Simulation summary

crystal; space group; case; theory; remark; result; expt.
CsHPtF6; C2; Fe dopant on a Pt site, site fraction 1/4; DFT-PBEsol; -; substitution energy -3.03 eV; -
CaSc2SiN4; Cmcm; neutral Ca vacancy, relative to the pure elements, supercell of 48 atoms; MACE-MPA-0 (machine-learned potential); -; ΔEf 3.30 eV; -
Ag2InGaTe4; I-42m; -; BEEF-vdW; -; theoretical E_LUMO − E_HOMO 0.000 eV; -
Rh3Sn4; R-3m; -; r2SCAN+rVV10; -; density of states within about 0.2 eV of the Fermi energy 0.406 states/eV per atom; -
In7GaP7As; Pm; neutral In vacancy (site 4 of 7), 32 atoms per supercell; DFT-r2SCAN; -; "average outward displacement of the defect's nearest neighbors -0.087 Å; maximum change in position of a host atom 0.401 Å"; -
Ti2NbPd8(100); C2/m; film thickness 13.2 Å; DFT-r2SCAN; -; workfunction 3.67 eV; -
GaAlBN3; P21; neutral Ga vacancy, 36 atoms per supercell; DFT (LDA); -; "net magnetic moment of the simulation cell (spin only) 2.999 μB; maximum local spin moment 0.742 μB"; -
W2FeB2; P4/mbm; -; TM; -; "density of states within about 0.4 eV of the Fermi energy 0.441 states/eV per atom; spin polarization near the Fermi level -24.19 %; maximum local spin moment 1.617 μB"; -
NaIBr2(11-20); P63/mmc; film thickness 6.9 Å; DFT-HSE06; -; theoretical electronic band gap 2.62 eV; -
MoRu2(110); C2/m; film thickness 5.2 Å; DFT-r2SCAN; -; "mean nearest-neighbor separation 2.456 Å; vertical distance between the film's topmost and bottommost nuclei 4.095 Å; shortest interatomic distance 2.379 Å"; -
perovskite YTiO3; -; Pt dopant on a Ti site, site fraction 1/8; r2SCAN+D3(BJ)-ATM; -; "net magnetic moment of the simulation cell (spin only) 6 μB; maximum local spin moment 0.671 μB"; -
Cd2ZnSe3; Imm2; Br dopant on a Se site (next to 2 Cd and 2 Zn), site fraction 1/15; DFT (LDA); doubtful: it includes the strain energy of another functional's geometry; substitution energy 0.63 eV; -
Cd5STe4; Cm; -; r2SCAN+D4; -; "theoretical largest energy gap near the Fermi level 0.716 eV; theoretical E_LUMO − E_HOMO 0.716 eV"; -
Sc4FeTe; C2/c; -; optB88-vdW; -; density of states within about 0.4 eV of the Fermi energy 0.927 states/eV per atom; -
Ti3NbGe5Si3; P2; Zn dopant on a Ge site (next to 4 Ge, 1 Nb, 5 Si and 4 Ti), site fraction 1/15; optB88-vdW; -; density of states within about 0.4 eV of the Fermi energy 0.368 states/eV per atom; -
Ti3HfCN3; Amm2; Zr dopant on a Ti site (next to 1 C and 5 N), 16.7% Zr doping; DFT-r2SCAN; -; "lattice parameter a 3.106 Å; b lattice parameter 8.779 Å; length of lattice vector c 6.206 Å; mean dopant-site bond length (CN = 6) 2.243 Å; lattice volume change on a per-atom basis 3.200 %"; -
yttrium aluminium monoclinic (Y4Al2O9); -; neutral Y vacancy (site 4 of 4), 60 atoms per supercell; WC; -; "net magnetic moment of the simulation cell (spin only) 3 μB; maximum local spin moment 0.575 μB"; -
CdZn2S2Te(11-20); P3m1; film thickness 10.2 Å; SevenNet-l3i5 (machine-learned potential); -; γ_surf 0.22 J/m^2; -
Pt3AuSb8; R-3; Sn dopant on a Sb site (next to 1 Au, 2 Pt and 1 Sb), site fraction 1/16; vdW-DF-cx; doubtful: it includes the strain energy of another functional's geometry; substitution energy -0.15 eV; -
CsBiNb2O7; Pmc21; neutral O interstitial, 44-atom cell, from the pure elements; DFT-PBEsol; -; ΔEf 0.46 eV; -
Cd2Hg2SSe3(11-20); P3m1; film thickness 4.3 Å; DFT-PBEsol; -; γ_surf 0.21 J/m^2; -
InGa3BP5(11-20); R3m; film thickness 5.7 Å; HISS; doubtful: the cells may differ in a second way, such as a distortion that only some of them made, so their differences needn't come from the stated change; electron affinity χ 4.56 eV; -
Sc2FePt; P4/mmm; -; mBEEF; doubtful: it includes the strain energy of another functional's geometry; formation energy -0.75 eV/atom; -
Sn (elemental tin); Cmcm; -; DFT-PBEsol; -; incompressibility 36 GPa; Sn (I41/amd): bulk modulus = 54.2 GPa
Cd2HgS3; P1; Cu substituting for Cd (site 2 of 3), 1 in 12; DFT-r2SCAN; -; substitution energy 1.67 eV; -
BiTeS2O; P4/nmm; neutral Bi vacancy, 40-atom cell; DFT-PBEsol; -; density of states within about 0.4 eV of the Fermi energy 0.254 states/eV per atom; -
TaFeGe(10-10); P-62m; film thickness 21.4 Å; DFT-HSE06; doubtful: it includes the strain energy of another functional's geometry; γ_surf -1.28 J/m^2; -
LaGaAl; P63/mmc; Ge dopant on an Al site, site fraction 1/8; DFT-PBEsol; -; density of states within about 0.4 eV of the Fermi energy 0.620 states/eV per atom; -
Mg4Zn3; P6/mmm; neutral He at an interstitial site, 42 atoms per supercell; DFT-HSE06; -; density of states within about 0.4 eV of the Fermi energy 0.268 states/eV per atom; -
ScZr5Rh6; Cmmm; -; DFT-PBEsol; -; minimum optical phonon frequency ω_min at the Γ point (imaginary modes negative) 58.01 cm-1; -
MgSnO3 (magnesium metastannate); Cmcm; -; DFT-r2SCAN; -; V/N 10.8 A^3/atom; -
Pb2SnS3(010); Pmmn; film thickness 6.2 Å; BLYP; -; theoretical electronic band gap 0.63 eV; -